Computed values

The (11-20) surface of MgCd4S2Te3 (R3m) (6.6 Å film) was studied in DFT (PBEsol), where its γ_surf equals 0.31 J/m².
A (10-11)-oriented surface of Co5Ge3 (P6_3/mcm) (9.3-Å-thick slab) was studied in PET-OMat-S (machine-learned potential), where its γ_surf equals 1.55 J/m².